Simulation summary

According to SevenNet-0 (machine-learned potential), Hf2IrPd in C2/m has a bulk elastic modulus of 139 GPa.
At the DFT-r2SCAN level, the (100) facet of Y2Se2Te in Immm (thickness t = 8.4 Å) shows a valence band maximum below the vacuum level of 4.8 eV.